LDA predicts that CaSrTi2O6 (Amm2) (-1% biaxial strain in the (001) plane) has a volume per atom of 11 Å³/atom.